Simulation summary

1. reaction MoI4(g) + 2 H2O(g) → Mo(s) + O2(g) + 4 HI(g): optB88-vdW//rev-vdW-DF2 (remark: this method missed its lab check, putting depositions too far uphill) electronic reaction energy 6.04 eV, reaction free energy with each gas at 1 bar (200 °C) 4.43 eV, reaction free energy with each gas at 1 bar (300 °C) 4.19 eV, reaction free energy with each gas at 1 bar (400 °C) 3.96 eV
2. the reaction Ir(cod)Cp(g) + 7/6 HCHO(g) → Ir(s) + 17/6 CpH(g) + 7/6 H2O(g), cod: 1,5-cyclooctadiene: RPBE//rev-vdW-DF2 (remark: this method missed its lab check, putting depositions too far uphill) electronic reaction energy -0.53 eV, reaction free energy with each gas at 1 bar (200 °C) -2.26 eV, reaction free energy with each gas at 1 bar (300 °C) -2.59 eV, reaction free energy with each gas at 1 bar (400 °C) -2.92 eV
3. reaction Sc(acac)3(g) + 3 [AlH(CH3)2]2(g) → Al3Sc(s) + 3 Al(acac)(CH3)2(g) + 6 CH4(g), acac: acetylacetonate: optB88-vdW//rev-vdW-DF2 (remark: this method missed its lab check, putting depositions too far uphill) electronic reaction energy -3.40 eV, reaction free energy with each gas at 1 bar (200 °C) -5.61 eV, reaction free energy with each gas at 1 bar (300 °C) -6.14 eV, reaction free energy with each gas at 1 bar (400 °C) -6.64 eV
4. reaction Rh(C2H4)2(acac)(g) + 2 (CH3)3CNH2(g) → Rh(s) + 2 CH2CNH(g) + 2 CH2CO(g) + 9/2 C2H6(g), acac: acetylacetonate: r²SCAN+rVV10//rev-vdW-DF2 (remark: this method missed its lab check, putting depositions too far uphill) electronic reaction energy 4.74 eV, reaction free energy with each gas at 1 bar (200 °C) -0.17 eV, reaction free energy with each gas at 1 bar (300 °C) -1.07 eV, reaction free energy with each gas at 1 bar (400 °C) -1.95 eV
5. reaction MoOCl4(g) + 2 Si2Cl6(g) + 5 H2(g) → MoSi2(s) + SiCl4(g) + SiCl3OH(g) + 9 HCl(g): rev-vdW-DF2 (remark: this method missed its lab check, putting depositions too far uphill) electronic reaction energy 2.04 eV, reaction free energy with each gas at 1 bar (200 °C) -0.04 eV, reaction free energy with each gas at 1 bar (300 °C) -0.48 eV, reaction free energy with each gas at 1 bar (400 °C) -0.92 eV
6. reaction RuF5(g) + 7 [Al(CH3)2Cl]2(g) → RuAl2(s) + 5 Al(CH3)2F(g) + 7 Al(CH3)Cl2(g) + 11 CH3(g): rev-vdW-DF2 (remark: this method missed its lab check, putting depositions too far uphill) electronic reaction energy 16.35 eV, reaction free energy with each gas at 1 bar (200 °C) 3.66 eV, reaction free energy with each gas at 1 bar (300 °C) 1.33 eV, reaction free energy with each gas at 1 bar (400 °C) -0.97 eV
7. reaction Ru(dmbd)(CO)3(g) + 4 chd(g) → Ru(s) + 2/3 dmbd(g) + 14/3 C6H6(g) + 1/3 CH3CCH(g) + 3 H2O(g), chd: 1,3-cyclohexadiene, dmbd: 2,3-dimethylbutadiene: optB88-vdW//rev-vdW-DF2 (remark: this method missed its lab check, putting depositions too far uphill) electronic reaction energy -2.16 eV, reaction free energy with each gas at 1 bar (200 °C) -4.46 eV, reaction free energy with each gas at 1 bar (300 °C) -4.90 eV, reaction free energy with each gas at 1 bar (400 °C) -5.35 eV
8. the reaction Co(iPr-amd)2(g) + Al(CH3CH(CH2)CH3)3(g) → CoAl(s) + 3 CH3C(CH2)CH3(g) + 10/3 CH3CCH(g) + 2 CH3CN(g) + 2 HCN(g) + 47/6 H2(g), iPr-amd: N,N'-diisopropylacetamidinate: optB88-vdW//rev-vdW-DF2 (remark: this method missed its lab check, putting depositions too far uphill) electronic reaction energy 14.81 eV, reaction free energy with each gas at 1 bar (200 °C) 0.78 eV, reaction free energy with each gas at 1 bar (300 °C) -1.64 eV, reaction free energy with each gas at 1 bar (400 °C) -4.06 eV
9. the reaction Mo(s) + O2(g) → MoO2(s): optB88-vdW//rev-vdW-DF2 (remark: not checked against measurements) electronic reaction energy -6.56 eV, reaction free energy with each gas at 1 bar (200 °C) -5.61 eV, reaction free energy with each gas at 1 bar (300 °C) -5.42 eV, reaction free energy with each gas at 1 bar (400 °C) -5.23 eV
10. the reaction 2 RuCl4(g) + 17 SiH2Cl2(g) → Ru2Si3(s) + 14 SiHCl3(g) + 10 H2(g): rev-vdW-DF2 (remark: this method missed its lab check, putting depositions too far uphill) electronic reaction energy -14.27 eV, reaction free energy with each gas at 1 bar (200 °C) -16.03 eV, reaction free energy with each gas at 1 bar (300 °C) -16.32 eV, reaction free energy with each gas at 1 bar (400 °C) -16.64 eV
11. reaction Ti(N(CH3)2)3Cp(g) + 13/2 [AlH(CH3)2]2(g) → Al3Ti(s) + Al(CH3)2Cp(g) + 9 Al(CH3)3(g) + 3 HCN(g) + 19/2 H2(g): r²SCAN+rVV10//rev-vdW-DF2 (remark: this method missed its lab check, putting depositions too far uphill) electronic reaction energy 11.72 eV, reaction free energy with each gas at 1 bar (200 °C) -0.28 eV, reaction free energy with each gas at 1 bar (300 °C) -2.46 eV, reaction free energy with each gas at 1 bar (400 °C) -4.64 eV
12. reaction Co(iPr-dad)2(g) + 2 SiH2Cl2(g) → CoSi2(s) + 2 CH3CH(CH3)NCCHNC(CH3)CH3(g) + 2 H2(g) + 4 HCl(g), iPr-dad: 1,4-diisopropyl-1,4-diazabutadiene: RPBE//rev-vdW-DF2 (remark: this method missed its lab check, putting depositions too far uphill) electronic reaction energy 4.03 eV, reaction free energy with each gas at 1 bar (200 °C) -0.10 eV, reaction free energy with each gas at 1 bar (300 °C) -0.83 eV, reaction free energy with each gas at 1 bar (400 °C) -1.58 eV